* Ni substituting for Si at the asymmetric 104° grain boundary (2 -3 5)/(-1 0 -1) in MnP-type NiSi, lowest arrangement found, 3.16 antisite atoms per nm²: DFT (PBEsol) (remark: not checked against measurements; a lower structure may exist) ⟨E_seg⟩ per antisite atom (bulk NiSi substitutional reference, negative if bound) -1.62 eV